| Formula | Space group | Theory | Result | lab value |
|---|---|---|---|---|
| monoclinic ordered BaGe0.5Si0.5O3 | Cm, No. 8 | r2SCAN+rVV10 | ΔEf -2.89 eV atom⁻¹ | - |
| orthorhombic TiP2Se2S4 | Fdd2, No. 43 | HSE06 hybrid DFT | calculated E_gap 2.13 eV | - |
| tetragonal Cd2GeTe4 | I-42m, No. 121 | r2SCAN+rVV10 | magnetization M 0.00 μB/atom | - |
| orthorhombic tin selenide | Ama2, No. 40 | r2SCAN meta-GGA | D_calc 5.79 g/cm³; energy relative to competing phases 16 meV per atom; cohesive energy (E_coh) 3.33 eV atom⁻¹ | SnSe (Pnma): density 6.17 g/cm³ (273 K), cohesive energy 619 kJ/mol (heats of formation) |